DFT results

crystal	case	method	remark	quadrupole coupling C_Q of ¹⁷O [MHz]
InGaZnO$_{4}$ in a low-density amorphous state at 4.75 g/cm³	O atom (bonded to 2 Ga and 1 Zn; 3.89 Å from the defect) at an O vacancy (charge +2; the missing O was bonded to 1 In, 1 Ga and 1 Zn; nearest metals In at 2.3 Å, Zn at 2.4 Å, Ga at 2.7 Å, Zn at 2.9 Å and Zn at 3.5 Å)	HSE06 on r2SCAN geometries	such values missed their lab check; a learned potential made the glass; includes a lasting rearrangement of the glass; the sign means little, as η is near 1	4.35